Computed values

Al/Zr-terminated D023 Al3Zr(110) with a flat, clean surface, primitive in-plane cell / PBEsol + Boltzmann transport (remark: the same calculation in r2SCAN missed its lab check on pure metals) / diffuseness 1 - p of electron scattering (share of drift momentum lost, 0 if specular): 0.371 / added resistivity times thickness per surface of a thick film (averaged over current directions): 18.79 μΩ cm nm / added resistivity times thickness per surface of a thick film (current along [1-10]): 14.42 μΩ cm nm / added resistivity times thickness per surface of a thick film (current along [001]): 23.27 μΩ cm nm / diffuseness 1 - p of electron scattering (share of drift momentum lost, 0 if specular) (before relaxation): 0.321 / added resistivity times thickness per surface of a thick film (if it were fully diffuse): 50.63 μΩ cm nm
β-Si₃N₄(0001) substrate with reactive-site densities of 6.0 NH₂/nm² and 6.0 NH/nm², reaction Hf-N-H* + TaCl5 → Hf-N-TaCl4* + HCl (next cycle's ligand exchange; following N-H* + HfCl4 → N-HfCl3* + HCl and then N-HfCl3* + NH3 → N-HfCl2(NH2)* + HCl and then N-HfCl2(NH2)* + NH3 → N-HfCl(NH2)2* + HCl and then N-HfCl(NH2)2* + NH3 → N-Hf(NH2)3* + HCl; the grafted Hf is bonded to one N and two NH2 of the surface), slab model with a 1.50 nm² lateral cell / ωB97M-V//r2SCAN+rVV10 (remark: r2SCAN+rVV10 missed its lab check on barriers; a higher saddle may lie on the way) / transition-state energy (relative to the separated reactants): -2.01 eV / reverse barrier (from the adsorbed products): 0.76 eV
TiO₂:Al,Ta (rutile, 1 Al_Ti + 1 Ta_Ti in 8 f.u.), most stable of the configurations tested, unstressed, monoclinic Cm, axes as in ideal rutile with a ≤ b / DFT-PBEsol (remark: not checked against measurements) / lattice constant a: 4.592 Å / lattice constant b: 4.592 Å / lattice constant c: 2.949 Å / volume per formula unit: 31.10 Å³ / largest deviation of a cell angle from 90°: 0.2 degrees
bare W(110), Ru atom (bonded to 4 O) of intact adsorbed RuO4, coverage 0.88 per nm² / RPBE ΔSCF on r2SCAN+rVV10 geometries (remark: not checked against measurements; partly dissociated, with a bond stretched by over 18%; at best metastable, as a reacted form is lower; less sure for a transition metal in a compound) / core-level Ru 3d5/2 binding-energy shift (relative to Ru bonded to 4 O in gaseous RuO4, after adding the adsorbate-free surface's work function): -9.50 eV
low-density amorphous InGaZnO₄ (4.75 g/cm³), O atom (bonded to 3 In and 1 Zn at 1.95 to 2.25 Å), pristine, quenched model 3 / LAK on r2SCAN geometries (remark: such values missed their lab check; a learned potential made the glass) / quadrupole coupling C_Q of ¹⁷O: 2.65 MHz
gas-phase reaction Fe(allyl)2 → Fe(allyl) + allyl / CCSD(T)//PBE0-D3(BJ) (remark: not checked against measurements; a ground state's spin is unsure; a large T1 diagnostic; the program warned about an electronic state) / bond dissociation enthalpy at 298 K: 364.4 kJ/mol
an adlayer of C6H6 on Mo(111), 1.2 nm² cell / RPBE//rev-vdW-DF2 (remark: not checked against measurements) / mean adsorption energy per adsorbate (negative if bound) (0.8 per nm²): -0.43 eV / mean adsorption energy per adsorbate (negative if bound) (1.7 per nm²): -0.36 eV / mean adsorption energy per adsorbate (negative if bound) (2.5 per nm²): -0.13 eV / mean adsorption energy per adsorbate (negative if bound) (3.3 per nm²): 0.46 eV
the reaction cyclo[C(CH2CH2)CH(O)CHCHCHCH]* → cyclo[C(CHCH2)CH(O)CHCHCHCH]* + H* on Ru(10-15) / r2SCAN+rVV10//rev-vdW-DF2 (remark: the same calculation in rev-vdW-DF2 missed its lab check) / activation barrier from the adsorbed reactant: 0.33 eV